DFT results

Si₂CN₄ (silicon carbodiimide nitride) (Aea2, no. 41), Zr(Si) by r2SCAN meta-GGA (remark: this charge state isn't settled) => nearest-neighbor Zr-N distance (charge state +1) 2.00 angstrom, distance of the Zr atom from the lattice site, charge +1 0.31 angstrom